Computed values

Calculations on Ca2Rh3Ni (R-3m) with GGA-PBEsol yield a mean density of states in a window of roughly ±0.4 eV centred on E_F of 0.958 states/eV per atom. With HSE06, we obtain for a neutral Cu monovacancy in AuCu₂GeTe₄ (I4̄2m) (32-atom host supercell) a mean density of states in a window of roughly ±0.4 eV centred on E_F of 0.447 states/eV per atom. Calculations on I incorporated on the S sublattice (site 1 of 2) in Sc₈P₃S₄O (R3̄m) (substituted fraction x = 1/8) with r2SCAN+SOC yield a mean density of states in a window of roughly ±0.4 eV centred on E_F of 0.426 states/eV per atom. Calculations on Ca incorporated on the Sr sublattice in SrNi₂Si₂N (I4/mmm) (substituted fraction x = 1/5) with r²SCAN yield a mean density of states in a window of roughly ±0.4 eV centred on E_F of 0.338 states/eV per atom.